When an O atom (bonded to 2 Ga and 1 Zn; to 2 Ga and 2 Zn without the defect; 1.77 Å from the defect) at interstitial H (charge +1; as a hydroxyl; nearest metals Ga at 2.3 Å, Ga at 2.3 Å, Zn at 2.4 Å, Ga at 2.7 Å and Zn at 3.0 Å) in amorphous oxide of Ga and Zn in the atomic ratio 1:1 is calculated with HSE06 on r2SCAN geometries (remark: such values missed their lab check; a learned potential made the glass; includes a lasting rearrangement of the glass), the quadrupole coupling C_Q of ¹⁷O is 4.69 MHz. We ran DFT (r2SCAN) on an O atom (bonded to 1 In and 2 Ga; 3.27 Å from the defect) at an O vacancy holding one H (charge -1; as H on metal; the missing O was bonded to 1 In and 2 Ga; nearest metals In at 1.8 Å, Ga at 2.0 Å, Ga at 2.2 Å, Ga at 3.3 Å and Ga at 3.5 Å) in amorphous oxide of In and Ga in the atomic ratio 1:5 (remark: such values missed their lab check; a learned potential made the glass; metals trap two of the electrons, and in HSE06 such forms are almost never as stable as charge +1) and found that its quadrupole coupling C_Q of ¹⁷O is -2.71 MHz and its field-gradient asymmetry η is 0.58. When an O atom (bonded to 2 Ga and 1 Zn; 3.40 Å from the defect) at an O vacancy (charge +2; the missing O was bonded to 1 Ga and 3 Zn; nearest metals Zn at 2.5 Å, Zn at 2.7 Å, Zn at 2.8 Å, Zn at 2.9 Å and Ga at 3.0 Å) in amorphous oxide of Ga and Zn in the atomic ratio 1:2 is calculated with LAK on r2SCAN geometries (remark: such values missed their lab check; a learned potential made the glass; includes a lasting rearrangement of the glass), the quadrupole coupling C_Q of ¹⁷O is 4.27 MHz. When an O atom (bonded to 3 Ga; 2.42 Å from the defect) at interstitial H (charge -1; as a hydroxyl; nearest metals Ga at 2.4 Å, In at 2.4 Å, Ga at 2.5 Å, Zn at 2.6 Å and Ga at 2.7 Å) in amorphous In-Ga-Zn oxide (In:Ga:Zn = 1:4:1) is calculated with HSE06 on r2SCAN geometries (remark: such values missed their lab check; a learned potential made the glass; metals trap two of the electrons, and in HSE06 such forms are almost never as stable as charge +1), the quadrupole coupling C_Q of ¹⁷O is 5.20 MHz.